Simulation summary

YScIn₂N₄ [I4/mmm] by r2SCAN (remark: without LO-TO splitting) → ω_max(Γ) 497 cm⁻¹
kesterite-type Cu₂ZnGeTe₄, +2% uniaxial strain along [100] by vdW-DF3-opt2 (remark: without LO-TO splitting) → ω_max(Γ) 207 cm⁻¹
BaSrNiGa [R3m], at 2 GPa by HSE06 (remark: without LO-TO splitting) → ω_max(Γ) 188 cm⁻¹
ZrNbN₂ [P4/mmm], +3.38% shear strain between [110] and [001] by r2SCAN (remark: without LO-TO splitting) → ω_max(Γ) 518 cm⁻¹
Mg₂Hg₅Te₇ [R3m] by r2SCAN (remark: without LO-TO splitting) → ω_max(Γ) 266 cm⁻¹
YSc2Al6 [P6/mmm] by PBEsol (remark: without LO-TO splitting) → ω_max(Γ) 420 cm⁻¹
In₂SSeTe [Cm] by PBEsol (remark: without LO-TO splitting) → ω_max(Γ) 282 cm⁻¹
Mn₃Pt₂ [P4/mmm], +2% uniaxial strain along [100] by r2SCAN (remark: not the ground state; doubtful; without LO-TO splitting) → ω_max(Γ) 258 cm⁻¹
CaAg2 [Imma], +1.5% biaxial strain in the (010) plane by MACE-MPA-0 (machine-learned potential) (remark: without LO-TO splitting) → ω_max(Γ) 170 cm⁻¹
CsCuS [P6₃/mmc] by PET-OMAD-S (machine-learned potential) (remark: without LO-TO splitting) → ω_max(Γ) 245 cm⁻¹
AgAuS [P2₁/m], -2% biaxial strain in the (100) plane by r²SCAN+D3(BJ) (remark: without LO-TO splitting) → ω_max(Γ) 322 cm⁻¹
ordered Sn₀.₂₅Si₀.₇₅ [Pmmn], -1.5% biaxial strain in the (010) plane by GFN1-xTB (tight binding) (remark: without LO-TO splitting) → ω_max(Γ) 500 cm⁻¹